Computed values

DFT (PBEsol) gives Sn₂S₃Se in Imm2, #44 (-2.4% uniaxial strain along [100]) (remark: doubtful) a direction-averaged hole mass mh (harmonic mean) of 0.418 m₀. DFT (r2SCAN) predicts that In₂NiF₄ in I4/mmm, #139 (remark: not the ground state) has a direction-averaged hole mass mh (harmonic mean) of 1.321 m₀ and a maximum site-projected spin moment of 1.718 Bohr magnetons. AM05 gives RbZn₂BO₃H₂ in R32, #155 (remark: doubtful) a direction-averaged hole mass mh (harmonic mean) of 3.594 m₀. DFT (PBE) predicts that HfSnO₄ in P4̄m2, #115 has a direction-averaged hole mass mh (harmonic mean) of 1.722 m₀. DFT (r2SCAN) predicts that YPbPI₂ in P6̄m2, #187 (remark: doubtful) has a direction-averaged hole mass mh (harmonic mean) of 1.262 m₀. DFT (r2SCAN) gives HfGe₂SiO₈ in Pm, #6 (on the lattice of HfSn2SiO8) a direction-averaged hole mass mh (harmonic mean) of 1.771 m₀. DFT (r2SCAN) predicts that NaCu₃OS in R3m, #160 (remark: doubtful) has a direction-averaged hole mass mh (harmonic mean) of 1.171 m₀. DFT (r2SCAN) predicts that Cd5ZnS5Se in P31m has a direction-averaged hole mass mh (harmonic mean) of 0.413 m₀, a G_VRH of 18.63 GPa, a polycrystalline Young's modulus (Hill) of 50.73 GPa, a single-crystal elastic constant C11 of 86.13 GPa and a single-crystal elastic constant C12 of 50.45 GPa. DFT (LDA) predicts that cubic aluminium trifluoride (-2% biaxial strain in the (001) plane) (remark: doubtful) has a direction-averaged hole mass mh (harmonic mean) of 2.411 m₀. DFT (r2SCAN) gives sodium zinc orthosilicate in C222₁, #20 (remark: doubtful) a direction-averaged hole mass mh (harmonic mean) of 3.089 m₀. revPBE+D3(BJ) predicts that InGa₃Al₂P₆ in P3m1, #156 has a direction-averaged hole mass mh (harmonic mean) of 0.354 m₀. revPBE+D3(BJ) predicts that In₃GaTe₄ in P3m1, #156 (remark: doubtful: the gap is so narrow that the bands may be inverted) has a direction-averaged hole mass mh (harmonic mean) of 0.094 m₀. DFT (PBE) predicts that GaAl₃PAs₃ in R3m, #160 (+2% biaxial strain in the (0001) plane) has a direction-averaged hole mass mh (harmonic mean) of 0.203 m₀, an E_strain of 8.596 meV/atom and a direction-averaged in-plane stress σip (positive for tension) of 2.956 GPa. PBE+D3(BJ) predicts that kochkarite (PbBi₄Te₇) (-0.75% biaxial strain in the (0001) plane) has a direction-averaged hole mass mh (harmonic mean) of 0.068 m₀, an E_strain of 0.788 meV/atom and a direction-averaged in-plane stress σip (positive for tension) of -0.486 GPa. DFT (PBE) predicts that LaYSc₂O₆ in Pm, #6 (remark: doubtful) has a direction-averaged hole mass mh (harmonic mean) of 2.353 m₀. PBEsol+D3 gives Mg₃H₄O₅ in P3̄m1, #164 a direction-averaged hole mass mh (harmonic mean) of 1.186 m₀. DFT (PBE) gives cadmium metasilicate in Cm, #8 (on the lattice of ZnSiO3) (remark: doubtful) a direction-averaged hole mass mh (harmonic mean) of 1.636 m₀. DFT (PBE) gives Ba3SrTe4 in Pm-3m a direction-averaged hole mass mh (harmonic mean) of 0.366 m₀. PBEsol+U predicts that Pb2HfTiO6 in Imm2 has a direction-averaged hole mass mh (harmonic mean) of 0.495 m₀. DFT (r2SCAN) predicts that titanium orthosilicate in Cmmm, #65 has a direction-averaged hole mass mh (harmonic mean) of 1.750 m₀. DFT (PBE) gives ScInAl₂N₄ in P4̄2m, #111 (remark: doubtful) a direction-averaged hole mass mh (harmonic mean) of 1.781 m₀. rSCAN gives CsRbTiBr₃I₃ in C2, #5 a direction-averaged hole mass mh (harmonic mean) of 0.677 m₀. DFT (PBE) predicts that Al₃As₂Sb in P3m1, #156 has a direction-averaged hole mass mh (harmonic mean) of 0.233 m₀. DFT (PBE) predicts that GeSi₅N₈ in I4̄, #82 (-1.5% biaxial strain in the (001) plane) (remark: doubtful) has a direction-averaged hole mass mh (harmonic mean) of 1.323 m₀ and an E_strain of 4.926 meV/atom.